Formula; System; Functional; Remark; Result
F substituting for N in a TiN(001)/monoclinic HfO2(010)/TiN(001) stack; electrode surface layer at interface 1, local coordination 5×Ti, areal concentration 9.4×10¹³ cm⁻²; r²SCAN; "one site in one model; not checked against measurements"; E_f at the electrode's EF (F2 and N2 molecule references) -1.43 eV
F on O's site in a stack of orthorhombic Hf0.5Zr0.5O2 between W(001) electrodes; 2.2 Å from the electrode's outer plane at interface 2, at a site bonded to 1 W + 2 Zr, 7.5×10¹³ per cm²; PBEsol; "one site in one model; includes a wider rearrangement of the stack; not checked against measurements"; E_f at the electrode's EF (F2 and O2 molecule references) 0.27 eV
V_O in an Mo(110)/m-HfO2(010)/Mo(110) stack; d = 2.2 Å from the electrode's outermost plane, interface 2, 2 Hf + 1 Mo coordination, 9.4×10¹³ cm^-2; r²SCAN; "one site in one model; not checked against measurements"; "defect formation energy, EF set by the metal electrode, μ from the total energy of the O2 molecule 4.59 eV; energy change on transferring O from this site to an interstitial site within the gate metal (negative if favorable) 3.82 eV; E(O moved to nearer interface) − E(O at this site) -0.33 eV"
an O vacancy in a stack of amorphous ZrO2 between TiN(001) electrodes; 2.3 Å from the electrode's outer plane at interface 2, at a site bonded to 1 Ti + 3 Zr, 8.6×10¹³ per cm²; r²SCAN; "one site in one model; the defect moves or rebonds away from this site; includes a wider rearrangement of the stack; not checked against measurements"; "defect formation energy, EF set by the metal electrode, μ from the total energy of the O2 molecule 5.52 eV; energy change on transferring O from this site to an interstitial site within the gate metal (negative if favorable) 7.14 eV; E_scav(O), this site → pre-existing V_N in the electrode (negative = exothermic) 0.90 eV; E(O moved to nearer interface) − E(O at this site) 0.75 eV"
Mo on Al's site in a stack of amorphous Al2O3 between Mo(110) electrodes; 2.3 Å from the electrode's outermost atomic layer at interface 1, bonded to 4 O, 8.9×10¹³ cm⁻²; LAK; "one site in one model; the defect moves or rebonds away from this site; includes another atom's leaving its site; includes a wider rearrangement of the stack; not checked against measurements"; formation energy at the electrode's Fermi level (against bcc Mo and fcc Al) 2.56 eV
interstitial O in a stack of orthorhombic Hf0.5Zr0.5O2 between TiN(111) electrodes; 1.2 Å from the electrode's outer plane at interface 2, 6.3×10¹³ per cm²; HSE06; "one site in one model; run without spin; not checked against measurements"; defect formation energy, EF set by the metal electrode, μ from the total energy of the O2 molecule -5.50 eV
an N vacancy in a stack of amorphous HfO2 between TaN(001) electrodes; in the electrode's outer plane at interface 1, at a site bonded to 1 Hf + 5 Ta, 8.0×10¹³ per cm²; r²SCAN; "one site in one model; not checked against measurements"; defect formation energy, EF set by the metal electrode, μ from the total energy of the N2 molecule 2.35 eV
an O vacancy in a stack of monoclinic HfO2(010) between Pt(111) electrodes; 7.1 Å from the electrode's outer plane at interface 1, in the monoclinic HfO2, at a site bonded to 3 Hf, 9.4×10¹³ per cm²; r²SCAN; "one site in one model; includes a wider rearrangement of the stack; a lone defect's would differ; not checked against measurements"; "defect formation energy, EF set by the metal electrode, μ from the total energy of the O2 molecule 5.21 eV; energy change on transferring O from this site to an interstitial site within the gate metal (negative if favorable) 6.30 eV; E(O moved to nearer interface) − E(O at this site) 2.68 eV"
Cl on O's site in a stack of amorphous SiO2 between Ru(0001) electrodes with 1.1 more O per nm²; d = 2.1 Å from the electrode's outermost plane, interface 1, 1 Ru + 1 Si coordination, 10.5×10¹³ cm^-2; HSE06; "one site in one model; the defect moves or rebonds away from this site; run without spin; not checked against measurements"; E_f at the electrode's EF (Cl2 and O2 molecule references) 1.07 eV
C_O in the TiN(001)/a-SiO2/TiN(001) stack with 1.7 excess O per nm²; d = 2.7 Å from the electrode's outermost plane, interface 1, 2 Si + 1 Ti coordination, 8.6×10¹³ cm^-2; LAK; "one site in one model; the defect moves or rebonds away from this site; includes another atom's leaving its site; not checked against measurements"; ΔE_form (Fermi level of the electrode, bulk graphite and O2 molecule references) 6.29 eV
Cl_O in the TaN(001)/a-SiO2/TaN(001) stack with 4.0 excess O per nm²; d = 2.5 Å from the electrode's outermost plane, interface 1, 1 Si + 1 Ta coordination, 8.0×10¹³ cm^-2; LAK; "one site in one model; not checked against measurements"; E_f at the electrode's EF (Cl2 and O2 molecule references) 2.86 eV
F on O's site in a stack of monoclinic HfO2(010) between W(110) electrodes with 5.6 more O per nm²; 9.9 Å from the electrode's outer plane at interface 1, in the monoclinic HfO2, at a site bonded to 3 Hf, 9.4×10¹³ per cm²; r²SCAN; "one site in one model; not checked against measurements"; E_f at the electrode's EF (F2 and O2 molecule references) 0.44 eV